## rhombohedral Bi3SbTe6 (space group No. 166), nitrogen in an interstitial position (N_i), ordered alloy
DD-RSH-CAM results
remark: this charge state isn't settled
distance from the N atom to its nearest neighbour, Te (charge -1): 2.05 Å